r2SCAN predicts that Al3Rh (space group P63/mmc) has an E_form of -0.70 eV/atom.
M06-SX predicts that WO3 (space group P-421m) (-0.8% uniaxial strain along [001]) has a theoretical Eg of 3.07 eV. As measured, unstrained WO3 (P21/c) has a band gap of 2.7 eV.
r2SCAN+rVV10 gives C16H8Se3 (space group P212121) (on the lattice of C16H8S3) an orientationally averaged effective hole mass (harmonic average) of 2.890 mₑ.
rVV10 gives C6H6INO (space group P21) an orientationally averaged effective hole mass (harmonic average) of 1.570 mₑ.
vdW-DF-cx predicts that HgF (space group I4/mmm) (at 1 GPa) has a theoretical Eg^dir of 2.102 eV.
MACE-MPA-0+D3(BJ) (machine-learned potential) predicts that AgSeTeY (space group R-3m) (remark: without LO-TO splitting) has an ω_max(Γ) of 196 cm-1.
r2SCAN gives ordered RbO2I0.25Cl0.75 (space group Imm2) (-2% uniaxial strain along [010]) an electron effective mass m* of 0.94 mₑ.
r2SCAN predicts that alpha-C3Mg2 (at 12 GPa) has a theoretical Eg^dir of 2.966 eV.
r2SCAN predicts that Au3In3Ni4 (space group P2/m) has a D_calc of 11.68 g/cm³, an average nearest-neighbor distance ⟨dNN⟩ of 2.592 Å, a length of lattice vector a of 5.235 Å, a lattice parameter b of 4.114 Å, a lattice parameter c of 7.759 Å and a β (conventional cell) of 95.26 deg.
PBEsol gives Y2FeAu (space group P4/mmm) (-0.75% biaxial strain in the (001) plane) a length of lattice vector a of 3.381 Å, a lattice parameter c of 7.030 Å, a D_calc of 8.901 g/cm³, an average nearest-neighbor distance ⟨dNN⟩ of 2.925 Å, a shortest Au–X distance (X in the first shell) of 3.058 Å and a largest Au–ligand distance in the first coordination shell of 3.515 Å.
SevenNet-0 (machine-learned potential) predicts that CoCr2Ge (space group F-43m) has a mean atomic volume of 12.0 A^3/atom.
HSE06 gives MoNb2Si2 (space group P4/mbm) a C33 of 322.4 GPa, a C44 of 162.4 GPa, a Voigt-Reuss-Hill Poisson ratio ν_VRH of 0.246, a polycrystalline longitudinal sound velocity of 7.433 km/s, a shear sound speed (polycrystalline) of 4.315 km/s and a θD^el of 576.3 K.